Computed values

elementary step CH₃OH* → CH₃O* + H* on F-covered Ir(211) with 12.8 preadsorbed F atoms per nm², 1.09 nm² surface supercell by harmonic transition-state theory on RPBE//rev-vdW-DF2 (remark: the barrier may be far too high, as the path may not begin at the reactant's lowest pose) → log10 of the forward rate constant in s⁻¹ at 200 °C -9.9, log10 of the forward rate constant in s⁻¹ at 300 °C -5.9, log10 of the forward rate constant in s⁻¹ at 400 °C -3.1
wurtzite Zn₀.₆₇Mg₀.₃₃O(0001) capacitor with short-circuited Pd(111) electrodes, 8-cation-layer monodomain film, zigzag-chain ordering of the minority cation, abrupt interfaces, face-centered cubic palladium strained to match by r²SCAN+rVV10 (remark: not checked against measurements) → zero-field out-of-plane polarisation of the structure at the film centre, referenced to the layered hexagonal structure 83.0 μC/cm², through-thickness strain in the middle of the film relative to bulk strained to the same in-plane lattice 0.0 %, mean out-of-plane polar cation–anion displacement δz in the bulk crystal 0.61 Å
bare Si(100), with buckled dimers (p(2×2)), band of the Hf-N stretch of N bonded to two C and Hf (mixed with the symmetric Hf-C stretch of CH bonded to two C and Hf; the lower in wavenumber of 2 such; one mode per cell) at the reacting site after the step HfCp(NMe2)3 → Hf(C5H5)(NMe2)2* + NMe2*, 1.2 nm² cell by rev-vdW-DF2 (remark: the product may have lower forms) → harmonic vibrational frequency 296 1/cm
one-electron reduction of aqueous [V(NH₃)(H₂O)₅]³⁺ to [V(NH₃)(H₂O)₅]²⁺ by PBE0-D3(BJ)/SMD//B3LYP-D4 with no outer waters and a literature proton hydration energy (remark: the same calculation in ωB97M-V/SMD missed its lab check; the method's mean absolute error on like measurements is 0.38 V) → E°_red (vs. SHE) 0.47 V
vapor-phase conversion of Co(CH₂CHCH₂)(CO)₃ and AlI₃ into CoI(CO)₃ and Al(CH₂CHCH₂)I₂ by exchange of ligands by r²SCAN-D4//ωB97X-D3(BJ) (remark: not checked against measurements) → ΔHr(T = 298 K) 91.9 kJ mol⁻¹
tetragonal (P42/nmc) ZrO2 with Se on 3.12% of the anion sites, stress-free, Zr32O62Se2 cell by r²SCAN+rVV10 (remark: the tetragonal cell is distorted, and is tetragonal only on average) → average volume per cation 35.06 Å3
W on the Hf sublattice at the 180° domain boundary on (100) in polar orthorhombic HfO₂ (Pca2_1, No. 29), tetragonal mode flipped across the wall, polar layers aligned, charge state +2, fractional position (0, 0, 0) in the non-polar parent cell, 1 defect per 51 Å² of wall by r²SCAN+rVV10 → shortest bond distance around W at the energetically preferred domain-wall site 1.81 Å, Bader charge on W at the lowest-energy domain-wall site 3.14 e, shortest W bond length in the preferred domain 1.83 Å, q_Bader(W) in the preferred domain 3.15 e
wurtzite beryllium monoxide, bismuth at the beryllium position (Bi_Be) by G0W0@r²SCAN + r²SCAN relaxation energies (remark: not converged with the cell's size; spin-orbit coupling matters here, and is left out; an unsure finite-size correction; a charge may not be stable; the host's gap may be too narrow; not checked against measurements) → trap level Et − Ev (4-/3-) 10.09 eV
ZrC (space group Fm-3m), Rh migration by the vacancy mechanism, on Zr's site, paired with a vacancy of Zr by optB86b-vdW on r²SCAN geometries (remark: not checked against measurements) → solute–vacancy binding enthalpy at 0 K (positive when the pair is bound) 2.21 eV
the reaction CH3CH2I* → CH3CHI* + H* on Mo(110) precovered with 2.3 acac per nm², 1.75 nm² cell, acac: acetylacetonate by RPBE//rev-vdW-DF2 (remark: the layer has a lower arrangement that the search missed; the clean surface's value is doubtful; the clean surface's cell may differ in width) → transition-state destabilisation relative to the clean surface, both energies referenced to the gas (positive = less stable) 1.60 eV
Al₂Y (space group #227), added Y atom, in an Al site, the original Al pushed off it by r²SCAN + defect scattering theory (remark: not checked against measurements; less reliable, as a host atom has left its site) → specific residual resistivity (dilute limit) 71.9 μΩ cm per at.%
amorphous indium gallium zinc oxide with an atomic ratio of In:Ga:Zn = 3:2:1, O atom (of a hydroxyl; neighbours In at 2.20 Å (which has 6 O), In at 2.21 Å (5 O); H at 1.002 Å; 1.0 Å from the defect) at interstitial H (charge +1; as a hydroxyl; nearest metals In at 2.4 Å, In at 2.6 Å, Ga at 3.0 Å, In at 3.1 Å and In at 3.3 Å) by LAK on r²SCAN geometries (remark: such values missed their lab check; a learned potential made the glass) → nuclear quadrupole coupling constant C_Q of ¹⁷O 4.77 MHz, quadrupolar asymmetry 0.77
V atom inserted into amorphous Hf₄₁Si₁₁N₄₈, inserted into the largest voids, then relaxed, average over sites by r2SCAN (remark: a learned potential made the glass) → net atomic charge of V at its resting site from Bader analysis 1.06 e, Bader atomic volume of V in the relaxed resting position 11.6 Å3, magnetic moment of V at its equilibrium site 1.40 Bohr magnetons, shortest V–X distance (X = any atom), relaxed geometry 1.98 Å
tetragonal P4mm PbZr₀.₅Ti₀.₅O₃(001) ferroelectric capacitor with Cu(001) electrodes under short-circuit boundary conditions, 16 cation planes thick, ending in (Zr,Ti)O2 below and PbO above, ordered alloy, fcc Cu strained to fit the film, single domain, polarized away from the top interface, planes counted from the interface that the polarization points away from by r²SCAN+rVV10 (remark: not checked against measurements; an interface reacted) → layer-averaged cation Bader charge (cation layer 1) 1.28 e, layer-averaged cation Bader charge (cation layer 2) 2.44 e, layer-averaged cation Bader charge (cation layer 3) 1.40 e, layer-averaged cation Bader charge (cation layer 4) 2.47 e, layer-averaged cation Bader charge (cation layer 5) 1.40 e, layer-averaged cation Bader charge (cation layer 6) 2.46 e
α-quartz silicon(IV) oxide (space group #154), defect pair of hafnium at the silicon position and carbon at the oxygen position (Hf_Si–C_O), lowest-energy structure taken separately for each charge by HSE06 (remark: the pair may not be bound; the supercell may bias an open shell's anisotropy; not checked against measurements) → rate of change of formation energy with (001) in-plane biaxial tensile strain at charge 0 -128 meV/%, dE_f/dε for uniaxial stress ∥ [100] (ε > 0 in tension, q = 0, min. over orientations) -107 meV/%, maximum ∂E_form/∂ε over orientations, uniaxial tension along [100] with lateral relaxation, charge state 0 12 meV/%
bare buckled-dimer Ge(100)-p(2×2) + Cl (4.7 nm⁻²), recoil ejection of Cl from the surface, topmost Cl, bonded to 1 surface Ge atom, initial velocity along the outward normal, 1.28 nm² supercell, T = 0 K by r²SCAN molecular dynamics (remark: not checked against measurements) → outward kinetic energy of escaped chlorine (estimated, 4.054 eV recoil) 0.11 eV, outward kinetic energy of escaped chlorine (estimated, 5.256 eV recoil) 1.46 eV
HfSiO₄ (hafnium(IV) silicate) (space group #141), magnesium at the silicon position (Mg_Si) by DD-RSH-CAM → Mg–O nearest-neighbour bond length for charge -2 1.84 Å, Mg displacement from the ideal lattice site, charge state -2 0.00 Å
vapor-phase conversion of SiH(OCH₃)₃ and AlH₃ into SiH₂(OCH₃)₂ and AlH₂(CH₃O) by exchange of ligands by transition-state theory with Eckart tunneling on PW6B95-D3(BJ)//ωB97X-D3(BJ) (remark: not checked against measurements; overstated, as the saddle lies below the reactants) → log10(k∞/cm³ molecule⁻¹ s⁻¹) at 100 °C -9.4, log10(k∞/cm³ molecule⁻¹ s⁻¹) at 200 °C -9.8, log10(k∞/cm³ molecule⁻¹ s⁻¹) at 300 °C -10.4, log10(k∞/cm³ molecule⁻¹ s⁻¹) at 400 °C -10.9
rhodium (100) surface, bare before adsorption, with 13.9 × 10¹⁴ S atoms/cm² adsorbed, surface unit cell of 1.15 nm² by rev-vdW-DF2//r²SCAN+rVV10 (remark: a rebuilt layer, which a real surface needn't reach; r2SCAN+rVV10 missed its lab check on level shifts; r2SCAN+rVV10's magnetism here may be an artefact) → electron work function 5.24 eV, modification-induced work function change, ΔΦ -0.14 eV
amorphous indium gallium oxide with an atomic In:Ga ratio of 1:1, In atom (neighbours O at 2.11, 2.11, 2.13, 2.17, 2.27 and 2.37 Å; nearest metal In at 3.16 Å; 4.71 Å from the defect) at an O vacancy holding one H (charge 0; as H on metal; the missing O was bonded to 2 In and 1 Ga; nearest metals Ga at 2.0 Å, In at 2.0 Å, In at 2.1 Å, In at 3.7 Å and Ga at 3.7 Å) by r2SCAN (remark: not checked against measurements; a learned potential made the glass; it may ionize in a larger cell; this method's Ga and In couplings were 30 to 70% too small in two measured radicals; the isotropic part lacks core polarization; this form is never the stable one in HSE06) → ¹¹⁵In hyperfine tensor average (Axx + Ayy + Azz)/3 178 MHz, smallest-magnitude principal value of the ¹¹⁵In hyperfine tensor 176 MHz, ¹¹⁵In hyperfine interaction along the principal axis of second-strongest coupling 176 MHz, principal ¹¹⁵In hyperfine coupling constant of greatest magnitude 182 MHz
MgF₂(110), reaction Mg(CH3COO)* + F* + CH3COOH(g) → Mg(CH3COO)2* + HF(g) at a top Mg atom (originally bonded to 5 F), surface unit cell of 1.58 nm² by r²SCAN+rVV10 (remark: not checked against measurements; a state may be metastable) → ΔE of ligand uptake 0.10 eV
polar orthorhombic (Pca21) ZrO₂ with La on 6.25% of the cation sites and Ta on 6.25% of the cation sites, biaxially strained (0%) (001) film, single Zr₂₈La₂Ta₂O₆₄ SQS, coherent polarization reversal by exchange of the polar and nonpolar spacer layers by HSE06 on r²SCAN+rVV10 geometries (remark: not checked against measurements) → switching barrier Eb 26.7 meV per formula unit
ordered Mg₀.₁₂₅Zn₀.₈₇₅Se (space group #216), tungsten interstitial (Wᵢ), ordered alloy by DD-RSH-CAM (remark: a lower state may be missing; spin-orbit coupling matters here, and is left out; less sure for a partly filled d or f shell; this method missed its lab check) → trap level Et − Ev (2+/3+) 1.26 eV, trap depth Ec − Et (2+/3+) 1.94 eV, trap level Et − Ev (1+/2+) 2.02 eV, trap depth Ec − Et (1+/2+) 1.18 eV, trap level Et − Ev (0/1+) 2.76 eV, trap depth Ec − Et (0/1+) 0.45 eV
amorphous indium gallium zinc oxide with an atomic ratio of In:Ga:Zn = 1:3:2, Zn atom (bonded to 5 O; 3.65 Å from the defect) at an O vacancy (charge +2; the missing O was bonded to 1 In and 2 Ga; nearest metals Ga at 2.4 Å, In at 2.5 Å, Ga at 2.5 Å, Zn at 2.9 Å and Zn at 3.3 Å) by LAK on r²SCAN geometries (remark: such values missed their lab check; a learned potential made the glass) → C_Q(⁶⁷Zn) 14.6 MHz